[transition-state theory on HSE06-D3(BJ)//r2SCAN+rVV10] a-SiO2 with a surface OH coverage of 4.1 per nm², reaction [C4H10O3P]* + Ru(tmm)(CO)3 → [C4H10O3P]Ru(tmm)(CO)2* + CO (Ru(tmm)(CO)3 = tricarbonyl(trimethylenemethane)ruthenium) at a full inhibitor layer of butylphosphonic acid (bound by BuPO3H2 + OH* → PC4H10O3* + H2O; 3.4 per nm²), less one molecule per cell,, 1.45 nm² slab cell, gas phase at 10 Pa (remark: not checked against measurements; an unconfirmed saddle; one patch of a glass that a learned potential made; the slab has a lower form; with estimated vibrations): log10 of the net rate per site in s⁻¹, ignoring competing reactions (150 °C) = -14.3, log10 of the net rate per site in s⁻¹, ignoring competing reactions (250 °C) = -11.9, log10 of the net rate per site in s⁻¹, ignoring competing reactions (350 °C) = -10.3